According to r2SCAN, C_Si at the (111) twin boundary of MnP-type NiSi (substituting on the most open Si site, one solute atom per 1.14 nm²) (remark: not checked against measurements; the solute relaxes over 1 Å off that site) has a segregation energy relative to a substitutional site in bulk NiSi (negative = favorable segregation) of -0.43 eV.